Computed values

film of tetragonal SmSF(001) on cubic BP(110); r2SCAN+rVV10 with HSE06 band edges (remark: 4f levels left out); valence offset (film less substrate) -1.64 eV; conduction offset (film less substrate) -1.55 eV